DFT results

orthorhombic TiZrSn2O6 (Pmm2, no. 25) | DFT (PBEsol) | theoretical electronic band gap: 1.43 eV